First-principles data

At the DFT (PBEsol) level, Pd5Sn (C2/m) (+3% biaxial strain in the (010) plane, other dimensions held) shows a density of states N(E) averaged over approximately E_F ± 0.2 eV of 0.784 states/eV per atom, a strain energy of 31.38 meV atom⁻¹ and a ⟨σ_∥⟩ (tension positive) of 9.988 GPa.